Simulation summary

Within r2SCAN, Pd3MnPtNi7 [Pmm2] is found to have a net moment of 0.9 μB/atom.

A (10-10)-oriented surface of scandium sulfide Sc2S [P63/mmc] (5.9 Å film) was studied in r2SCAN, where its surface energy equals 1.1 J/m2.

A neutral vanadium-on-Ir antisite defect in intermetallic V6IrGa [Pm-3] (32-atom cell) was studied in LDA, where its density of states within about 0.4 eV of the Fermi level equals 0.984 states/eV per atom.

Within PBEsol, a (110) slab of intermetallic VPt3Zn2 (about 8 Å thick ({110} on the underlying tetragonal axes), with Ni for the outermost Pt) is found to have a density of states within about 0.2 eV of the Fermi level of 0.789 states/eV per atom, a spin polarisation near the Fermi level of 8.13 % and a largest spin moment on one atom of 1.221 μB.

A neutral native Te interstitial in ordered Sn0.4Ge0.6Te [Cm] (40-atom cell) was studied in EV93, where its calculated gap between filled and empty levels equals 0.167 eV.

Within r2SCAN, a neutral Mg-on-In antisite defect in intermetallic Mg2NbIn [P4/mmm] (32-atom cell) is found to have a mean outward shift of the defect site's first shell of neighbours of -0.003 Å and a largest shift of a host atom of 0.025 Å.

Pt substituting for Pd in CaPd3Au2 [P6/mmm] (16.7% Pt) was studied in r²SCAN+SOC, where its density of states within about 0.4 eV of the Fermi level equals 0.526 states/eV per atom.

Within MACE-MPA-0 (machine-learned potential), intermetallic Hf2ZrTi3Sn3 [Amm2] is found to have an energy of formation of -0.4 eV/atom.